{"formula": "amorphous Si36H35C29 at 2.078 g/cm³", "xc": "DFT (r2SCAN)", "remark": "a learned potential made the glass", "static dielectric constant": 7.26}
{"formula": "amorphous Sn52In38Zn10 oxide", "xc": "r2SCAN+rVV10", "remark": "a learned potential made the glass", "density [g/cm³]": 6.640, "Young's modulus [GPa]": 115, "mean coordination of the cations": 5.70, "mean bond length [Å]": 2.102, "formation energy [eV/atom]": -1.74}